Simulation summary

Task: estimate the PBEsol on HSE06 geometries result for the Au–Cr complex (Au$_{Si}$–Cr$_{i}$) in Si (charge 0, spin 3/2, about C3v symmetry, nucleus: Si with 4 Si at 2.32 to 2.35 Å, 4.83 Å from the atom with the most spin, mean of 3 alike) (remark: may be spin-contaminated; sensitive to the k-mesh; the isotropic part lacks core polarization).
Answer: isotropic HFCC of ²⁹Si -12.0 MHz and ²⁹Si anisotropic HFCC A$_{aniso}$ (A∥ = A$_{iso}$ + 2A_aniso) -0.81 MHz

Q: What does DD-PBE0 on HSE06 geometries give for the C–C complex (C$_{Si}$–C$_{Si}$) in 4H-SiC (space group P6$_3$mc, No. 186) (4H polytype, charge +1, spin 1/2, on the quasi-cubic site of Si and the quasi-cubic site of Si, about C1 symmetry, nucleus: Si with 4 C at 1.88 to 1.92 Å, 4.29 Å from the atom with the most spin) (remark: the isotropic part lacks core polarization)?
A: The isotropic HFCC of ²⁹Si is -19.2 MHz and the ²⁹Si anisotropic HFCC A$_{aniso}$ (A∥ = A$_{iso}$ + 2A_aniso) is -2.79 MHz.

Q: What does DFT-HSE06 give for B on Si's site next to P on Si's site in HfSiO4 (space group I41/amd) (charge -1, spin 1/2, about C1 symmetry, nucleus: Si with 4 O at 1.62 to 1.63 Å, 5.49 Å from the atom with the most spin) (remark: this charge is never the stable one; the isotropic part lacks core polarization)?
A: The isotropic HFCC of ²⁹Si is -1.71 MHz and the ²⁹Si anisotropic HFCC A$_{aniso}$ (A∥ = A$_{iso}$ + 2A_aniso) is -0.21 MHz.

Task: estimate the PBEsol on HSE06 geometries result for the B–Na complex (B$_{Si}$–Na$_{i}$) in quartz (SiO$_2$) (space group P3$_2$21, No. 154) (charge +1, spin 1/2, about C1 symmetry, nucleus: Si with 4 O at 1.61 to 1.62 Å, 3.82 Å from the atom with the most spin) (remark: not fully relaxed; the isotropic part lacks core polarization).
Answer: isotropic HFCC of ²⁹Si 4.87 MHz and ²⁹Si anisotropic HFCC A$_{aniso}$ (A∥ = A$_{iso}$ + 2A_aniso) -0.55 MHz

Task: estimate the DD-PBE0 on HSE06 geometries result for the Ir interstitial (Ir$_{i}$) in β-Si$_3$N$_4$ (space group P6$_3$/m, No. 176) (charge +2, spin 1/2, about Ci symmetry, nucleus: Si with 4 N at 1.71 to 1.76 Å, 3.51 Å from the atom with the most spin, mean of 2 alike) (remark: the isotropic part lacks core polarization).
Answer: isotropic HFCC of ²⁹Si 4.17 MHz and ²⁹Si anisotropic HFCC A$_{aniso}$ (A∥ = A$_{iso}$ + 2A_aniso) -0.43 MHz